DFT results

## BiTeF (P63mc), Sb substituting for Te, 1 in 8
r2SCAN+D3(BJ) results
a: 4.196 angstrom
c-axis lattice parameter: 10.38 angstrom
avg. dopant–NN distance (3 neighbors): 2.965 angstrom
relative change in mean atomic volume: -2.258 %

## omega-phase titanium (11-20) surface, 11.4 Å film
DFT (PBE) results
density of states within about 0.2 eV of the Fermi energy: 1.488 states/eV per atom

## Zn2HgMgO4 (11-20) surface (P3m1), 5.0 Å film
r2SCAN meta-GGA results
ionisation energy: 5.86 eV

## BaLi4P2 (I41/amd)
PET-MAD-S 1.6 (machine-learned potential) results
remark: without LO-TO splitting
highest phonon wavenumber at q = 0 (without LO–TO splitting): 570 1/cm